DFT results

Zr<sub>6</sub>IrSb<sub>2</sub> [P-62m] by HSE06 → C33 197.7 GPa, C44 87.77 GPa, ν (Hill average) 0.262
La3Rh9B2Ge [P-3m1] by PBEsol → C33 183.1 GPa, C44 75.76 GPa, ν (Hill average) 0.404
ordered Sn<sub>0.5</sub>Si<sub>0.5</sub>C<sub>3</sub> [I-4] by GFN1-xTB (tight binding) → C33 320.9 GPa, C44 241.6 GPa, Γ-point frequency of the computational cell's topmost phonon branch 1057 cm^-1, ν (Hill average) 0.254, estimated Vickers hardness (empirical correlation) 25.68 GPa, polycrystalline longitudinal sound velocity 9.796 km s⁻¹
Pt<sub>2</sub>NiAl<sub>3</sub> [R3m] by PBEsol → C33 203.1 GPa, C44 26.22 GPa, ν (Hill average) 0.434
Hf<sub>3</sub>Co<sub>2</sub>Ga<sub>4</sub> [P-6] by PBEsol → C33 170.5 GPa, C44 107.4 GPa, ν (Hill average) 0.326
Cu<sub>2</sub>SiSe<sub>4</sub> [I-42m] by PBEsol → C33 73.28 GPa, C44 21.15 GPa, ν (Hill average) 0.360, polycrystalline longitudinal sound velocity 3.358 km s⁻¹, polycrystalline transverse sound velocity 1.570 km s⁻¹, elastic-constant Debye temperature T<sub>D</sub> 190.5 K
LiSnAs [R-3m] by N12 → C33 49.72 GPa, C44 34.81 GPa, ν (Hill average) 0.233
SrPd2In [P63/mmc] by PBEsol → C33 52.90 GPa, C44 17.97 GPa, ν (Hill average) 0.278, polycrystalline longitudinal sound velocity 3.336 km s⁻¹, polycrystalline transverse sound velocity 1.850 km s⁻¹, elastic-constant Debye temperature T<sub>D</sub> 215.9 K
Mo<sub>2</sub>V<sub>3</sub>Co [R-3m] by PBEsol → C33 408.8 GPa, C44 62.16 GPa, Γ-point frequency of the computational cell's topmost phonon branch 410.6 cm^-1, ν (Hill average) 0.354, polycrystalline longitudinal sound velocity 6.396 km s⁻¹, polycrystalline transverse sound velocity 3.037 km s⁻¹
YSc<sub>2</sub>InC [P4/mmm] by vdW-DF2 → C33 179.0 GPa, C44 58.20 GPa, ν (Hill average) 0.191, polycrystalline longitudinal sound velocity 5.981 km s⁻¹, polycrystalline transverse sound velocity 3.697 km s⁻¹, elastic-constant Debye temperature T<sub>D</sub> 437.0 K
ordered InAs<sub>0.4</sub>Sb<sub>0.6</sub> [R-3m] by PBEsol → C33 78.93 GPa, C44 35.71 GPa, ν (Hill average) 0.342, polycrystalline longitudinal sound velocity 3.567 km s⁻¹, polycrystalline transverse sound velocity 1.749 km s⁻¹, elastic-constant Debye temperature T<sub>D</sub> 198.7 K
Ba2Pd6GaAl [R-3] by PBEsol → C33 115.0 GPa, C44 12.72 GPa, ν (Hill average) 0.370, polycrystalline longitudinal sound velocity 3.642 km s⁻¹, polycrystalline transverse sound velocity 1.654 km s⁻¹, elastic-constant Debye temperature T<sub>D</sub> 201.9 K
Ti<sub>3</sub>Cu<sub>4</sub>Ge<sub>2</sub> [P-62m] by PBEsol → C33 221.3 GPa, C44 101.9 GPa, ν (Hill average) 0.281, polycrystalline longitudinal sound velocity 5.995 km s⁻¹, polycrystalline transverse sound velocity 3.306 km s⁻¹, elastic-constant Debye temperature T<sub>D</sub> 457.8 K
V3C2 [R-3c] by PBEsol → C33 458.9 GPa, C44 165.0 GPa, ν (Hill average) 0.287, polycrystalline longitudinal sound velocity 8.858 km s⁻¹, polycrystalline transverse sound velocity 4.840 km s⁻¹, elastic-constant Debye temperature T<sub>D</sub> 746.3 K
GaGeSb [R-3m] by PBEsol → C33 116.0 GPa, C44 26.77 GPa, ν (Hill average) 0.267, estimated Vickers hardness (empirical correlation) 4.543 GPa, polycrystalline longitudinal sound velocity 4.158 km s⁻¹, polycrystalline transverse sound velocity 2.343 km s⁻¹
CrIr2 [P-62m] by PBEsol → C33 634.6 GPa, C44 162.1 GPa, ν (Hill average) 0.278, polycrystalline longitudinal sound velocity 5.700 km s⁻¹, polycrystalline transverse sound velocity 3.161 km s⁻¹, elastic-constant Debye temperature T<sub>D</sub> 444.0 K